{"formula": "CaLa4ThO8(NO3)2", "sg": "P-1", "xc": "r2SCAN", "atomic volume [A^3/atom]": 15.9}
{"formula": "cubic Nb4Sc3MgBa8O24", "sg": "Pm-3m", "xc": "r2SCAN", "shear modulus G [GPa]": 92, "Young's modulus E [GPa]": 230}
{"formula": "Sr8Ca8Y7Ru8O45(BO3)", "sg": "P1", "xc": "r2SCAN", "maximum on-site magnetic moment [μB]": 1.59, "energy of the lowest non-ferromagnetic order relative to the ferromagnetic state [meV per magnetic atom]": -26}
{"formula": "trigonal Au2Ti3B4", "sg": "P-3m1", "case": "(0001) slab", "xc": "r2SCAN", "remark": "on (0001), O next to Au, H to Ti", "DFT-r2SCAN energy of side-by-side H2O dissociation products [eV]": 0.75}